First-principles data

At the PBE level, a neutral vacant Pt site (Va_Pt) in cubic PtHg4 (Im-3m, No. 229) (cell size N_atoms = 25) shows a density of states within about 0.4 eV of the Fermi energy of 0.339 states/eV per atom.
According to PBEsol, Y substituting for Hf (next to 4 C and 2 N) in Hf4C3N (Pm-3m) (12.5% Y) has a density of states within about 0.4 eV of the Fermi energy of 0.159 states/eV per atom.
According to LDA, a neutral S vacancy (site 7 of 8) in MoReSn2S8 (P3m1) (36-atom cell) has a density of states within about 0.4 eV of the Fermi energy of 0.344 states/eV per atom.
According to r2SCAN, hexagonal TiNiSi (P-62m, No. 189) has a density of states within about 0.4 eV of the Fermi energy of 0.479 states/eV per atom.
According to PBE+D3(BJ), the neutral Hf self-interstitial (Hf_i) in trigonal HfTe2 (P-3m1, No. 164) (27-atom supercell at +1.2% (0001) epitaxial strain) has a density of states within about 0.4 eV of the Fermi energy of 0.356 states/eV per atom.
According to PBEsol, a neutral vacant vanadium site (Va_V) in orthorhombic VNbO4 (Imm2, No. 44) (cell size N_atoms = 24) has a density of states within about 0.4 eV of the Fermi energy of 0.309 states/eV per atom, a DOS spin polarization near EF of 70.50 %, a total magnetic moment per cell of 2.979 μB and a maximum local spin moment of 0.766 μB.
At the WC level, neutral antisite Al on the Ga sublattice (Al_Ga) in monoclinic GaAl3As4 (P2/m, No. 10) (cell size N_atoms = 32) shows a density of states within about 0.4 eV of the Fermi energy of 0.302 states/eV per atom.
According to PBE, Cd substituting for In (site 3 of 6) in In2NAs (P3m1) (5.56% Cd) has a density of states within about 0.4 eV of the Fermi energy of 0.136 states/eV per atom.
According to r2SCAN, hexagonal HfMoN2 (P-6m2, No. 187) has a density of states within about 0.4 eV of the Fermi energy of 0.520 states/eV per atom.
At the r2SCAN level, B2 LuAu (Pm-3m) shows a density of states within about 0.4 eV of the Fermi energy of 0.477 states/eV per atom.
At the r2SCAN level, a neutral vacant C site (Va_C) (site 5 of 5) in trigonal MoSi4C5 (P3m1, No. 156) (cell size N_atoms = 40) (remark: doubtful: the average over energy may be far from the value at the Fermi level itself, and can even change the other way) shows a density of states within about 0.4 eV of the Fermi energy of 0.240 states/eV per atom.
According to revPBE, hexagonal Ti2GaAs3 (P-6m2, No. 187) has a density of states within about 0.4 eV of the Fermi energy of 0.481 states/eV per atom.